Calculated properties

compound & symmetry & case & method & result \\
\hline
cubic GeTe & Fm-3m & - & DFT-PBE & calculated lowest direct bandgap 0.388 eV \\
Zn2HgS3 & P3m1 & - & DFT-PBE & effective mass of electrons 0.11 m_0 \\
AlB2-type holmium diboride & - & biaxially strained by -2% in the (0001) plane & DFT (LDA) & avg. Fermi velocity vF 0.709 10⁵ m/s; maximum local spin moment 4.057 Bohr magnetons \\
Mo4Cr3N7 & C2/m, #12 & - & DFT-PBEsol & mean distance between the molybdenum site and the 6 closest atoms 2.160 Å \\